Simulation summary

Al/Al(111), single adatom at a B-type step with alternating Al and W edge atoms was studied in transition-state theory on r2SCAN+rVV10 (remark: this method missed its lab check on barriers; the added element's arrangement is assumed), where its per-path rate constant for interlayer hopping down the step at 25 °C equals 6.4e+10 s⁻¹ and its per-path rate constant for interlayer hopping down the step at 100 °C equals 1.4e+11 s⁻¹.

an individual Ta adatom at the Re(0001) B-step with triangular microfacets was studied in transition-state theory on PBEsol with r2SCAN+rVV10's prefactor (remark: the same calculation in r2SCAN+rVV10 missed its lab check on barriers), where its per-path rate constant for interlayer hopping down the step at 25 °C equals 9.4e-16 s⁻¹, its per-path rate constant for interlayer hopping down the step at 100 °C equals 3e-10 s⁻¹, its per-path rate constant for interlayer hopping down the step at 250 °C equals 0.00057 s⁻¹ and its per-path rate constant for interlayer hopping down the step at 400 °C equals 1.7 s⁻¹.

a single Ag adatom at a close-packed step on the Au(100) surface was studied in transition-state theory on r2SCAN+rVV10 (remark: this method missed its lab check on barriers), where its per-path rate constant for interlayer hopping down the step at 25 °C equals 0.20 s⁻¹, its per-path rate constant for interlayer hopping down the step at 100 °C equals 88 s⁻¹, its per-path rate constant for interlayer hopping down the step at 250 °C equals 90000 s⁻¹ and its per-path rate constant for interlayer hopping down the step at 400 °C equals 4.2e+06 s⁻¹.

an individual Ni adatom at the Zr(0001) B-step with triangular microfacets was studied in transition-state theory on RPBE with PBEsol's prefactor (remark: the same calculation in r2SCAN+rVV10 missed its lab check on barriers; the adatom is metastable, as it's lower once it enters or rearranges the surface; the program warned about an electronic state; the slab's magnetism may be an artefact), where its per-path rate constant for interlayer hopping down the step at 25 °C equals 1e-08 s⁻¹, its per-path rate constant for interlayer hopping down the step at 100 °C equals 0.00013 s⁻¹, its per-path rate constant for interlayer hopping down the step at 250 °C equals 6.6 s⁻¹ and its per-path rate constant for interlayer hopping down the step at 400 °C equals 2700 s⁻¹.

a single Mg atom adsorbed at an A-type, square-microfaceted step of Pd(111) was studied in transition-state theory on RPBE with PBEsol's prefactor (remark: the same calculation in r2SCAN+rVV10 missed its lab check on barriers; the slab's magnetism may be an artefact), where its per-path rate constant for interlayer hopping down the step at 25 °C equals 20000 s⁻¹, its per-path rate constant for interlayer hopping down the step at 100 °C equals 880000 s⁻¹, its per-path rate constant for interlayer hopping down the step at 250 °C equals 6.4e+07 s⁻¹ and its per-path rate constant for interlayer hopping down the step at 400 °C equals 6.9e+08 s⁻¹.

Within transition-state theory on RPBE with PBEsol's prefactor, a single Mg adatom at a close-packed step on the Rh(100) surface (remark: the same calculation in r2SCAN+rVV10 missed its lab check on barriers) is found to have a per-path rate constant for interlayer hopping down the step at 25 °C of 0.054 s⁻¹, a per-path rate constant for interlayer hopping down the step at 100 °C of 35 s⁻¹, a per-path rate constant for interlayer hopping down the step at 250 °C of 57000 s⁻¹ and a per-path rate constant for interlayer hopping down the step at 400 °C of 3.5e+06 s⁻¹.

Within transition-state theory on PBEsol with r2SCAN+rVV10's prefactor, a single Hf atom adsorbed at an A-type, square-microfaceted step of Cu(111) (remark: the same calculation in r2SCAN+rVV10 missed its lab check on barriers; the adatom is metastable, as it's lower once it enters or rearranges the surface) is found to have a per-path rate constant for interlayer hopping down the step at 25 °C of 5.2e-07 s⁻¹, a per-path rate constant for interlayer hopping down the step at 100 °C of 0.0028 s⁻¹, a per-path rate constant for interlayer hopping down the step at 250 °C of 50 s⁻¹ and a per-path rate constant for interlayer hopping down the step at 400 °C of 11000 s⁻¹.

Within transition-state theory on RPBE with r2SCAN+rVV10's prefactor, a single Bi atom adsorbed at an A-type, square-microfaceted step of Zn(0001) (remark: the same calculation in r2SCAN+rVV10 missed its lab check on barriers; only a scale, as the barrier is under 3 kT) is found to have a per-path rate constant for interlayer hopping down the step at 25 °C of 2.3e+11 s⁻¹, a per-path rate constant for interlayer hopping down the step at 100 °C of 3.4e+11 s⁻¹, a per-path rate constant for interlayer hopping down the step at 250 °C of 5.1e+11 s⁻¹ and a per-path rate constant for interlayer hopping down the step at 400 °C of 6.3e+11 s⁻¹.